First-principles data

formula; functional; remark; result
elementary step SiHI* + * → SiI* + H* on NbSi2(10-12) with Si termination; optB88-vdW//rev-vdW-DF2; the same calculation in rev-vdW-DF2 missed its lab check; intrinsic activation energy of the surface step, from the adsorbed reactant 0.04 eV
reaction CH2CCH2* → CH2C* + CH2* on Ni-terminated δ-Ni2Si(100) (axes b < a < c); optB88-vdW//rev-vdW-DF2; the same calculation in rev-vdW-DF2 missed its lab check; "intrinsic activation energy of the surface step, from the adsorbed reactant 0.95 eV; transition-state energy referenced to the vapor-phase reactant -0.67 eV"